Calculated properties

InGaZnO<sub>4</sub> (amorphous, low density, 5.53 g/cm³), Zn atom (bonded to 4 O at 1.92 to 2.04 Å), no defects, quench #2 / LAK on r²SCAN geometries (remark: such values missed their lab check; a learned potential made the glass) / nuclear quadrupole coupling constant C_Q of ⁶⁷Zn: 17.8 MHz